Simulation summary

formula; symmetry; case; method; remark; result
bare wurtzite ZnO(10-10); -; "surface Zn atom (bonded to 3 O, and to O of the adsorbate; level with the adsorbate-free surface's top heavy atom) beside intact adsorbed EtOH, coverage 0.75 per nm²"; r2SCAN ΔSCF on r2SCAN+rVV10 geometries; its calibration, in a metal, may not carry over; E_B(Zn 2p3/2) (adsorbate-free surface E_vac = 0, calibrated to one experimental line) 1026.30 eV
reaction Ti(N(CH3)2)4(g) + 6 Al(CH3)2Cl(g) + 5/2 H2(g) → Al3Ti(s) + 3 Al(CH3)Cl2(g) + 4 CH3NCH2(g) + 9 CH4(g); -; -; optB88-vdW//rev-vdW-DF2; this method missed its lab check, putting depositions too far uphill; "ΔE_rxn (electronic) 0.21 eV; Gibbs free energy change at 200 °C for gaseous reactants and products each at 1 bar -2.92 eV; Gibbs free energy change at 300 °C for gaseous reactants and products each at 1 bar -3.59 eV; Gibbs free energy change at 400 °C for gaseous reactants and products each at 1 bar -4.23 eV"
clean NiSi(010) surface (indexed in Pnma with b as the shortest axis); -; "C atom (bonded to N and 3 C; C-N 1.49 Å, C-C 1.53 Å) of intact adsorbed SiH2(NHtBu)2, areal coverage of 0.44 per square nanometer"; r2SCAN on r2SCAN+rVV10 geometries; "the thin slab distorts; the surface is metastable, as it has a lower form"; "ground-state q_Bader(C) 0.42 e; atoms-in-molecules (AIM) charge on C with the core vacancy present and its charge counted -0.68 e; Bader electrons gained by the adsorbate upon core-hole creation (overestimates the charge transfer) 0.39"
monoclinic ZrO2; P21/c; Al on the Zr site adjacent to an interstitial F atom, charge -1, spin 1/2, about C1 symmetry, nucleus: Zr with 8 O at 2.05 to 2.36 Å, 2.23 Å from the atom with the most spin; PBEsol on HSE06 geometries; "this charge is never the stable one; the isotropic part lacks core polarization"; Zr-91 spin-dipolar hyperfine constant A_dip (A∥ = A_iso + 2A_dip) 0.35 MHz
Ta4N3; I4/mmm; Nb on the Ta site, vacancy-ordered rock-salt structure, lowest-energy inequivalent site; RPBE on r2SCAN geometries; not checked against measurements; dissolution energy of Nb with elemental bulk Nb and Ta as reference states -0.25 eV
3C-SiC; -; Ni on the Si site, 3C polytype, charge +1, spin 1/2, about C3v symmetry, nucleus: C with 3 Si at 1.89 to 1.91 Å and 1 Ni at 1.93 Å, 1.93 Å from the atom with the most spin, mean of 3 alike; HSE; -; "A_iso(¹³C) 1.14 MHz; b(¹³C) (where A∥ = a + 2b) -6.97 MHz; spin-up minus spin-down electron count in the atom's Voronoi cell -0.030 electrons; site-projected net spin of p character (PAW sphere) -0.021 electrons"
near-interface F-decorated C_Si defect in the polar-face SiO2/4H-SiC stack; -; 3.2 Å deep in 4H-SiC, interface 1, Si-face (0001) 4H-SiC/SiO2; r²SCAN; "one site in one model; its depth differs with its charge; not checked against measurements"; "energy required to remove the F atom to a free neutral atom at fixed defect charge +1 2.79 eV; energy required to remove the F atom to a free neutral atom at fixed defect charge 0 0.92 eV; energy required to remove the F atom to a free neutral atom at fixed defect charge -1 1.46 eV; F binding energy E_b (free-atom reference, positive if bound, E_F at 4H-SiC midgap) 0.99 eV; binding energy with respect to free atomic fluorine for a Fermi level at the 4H-SiC conduction-band edge (positive means favourable) 1.28 eV"
zincblende GaAs; F-43m; Si on the Ga site adjacent to a vacancy on the Ga sublattice, Cs-symmetric defect, net charge -2; RPBE at r2SCAN's lattice; -; ⟨d(Si–As)⟩ (defect Si, 4 neighbors, 64-site cell, 1 k-point) 2.399 Å